Computed values

DFT (PBEsol) gives ordered AuGa0.5Al0.5O2 [Pnnm, #58] a Debye temperature from elastic constants of 382.4 K. DFT (PBEsol) gives Zr2CN [R-3m, #166] a Debye temperature from elastic constants of 723.8 K. rev-vdW-DF2 gives Ag2SnSe3 [Imm2, #44] a Debye temperature from elastic constants of 148.1 K. DFT (PBEsol) gives HfTiCu [I4mm, #107] a Debye temperature from elastic constants of 323.5 K.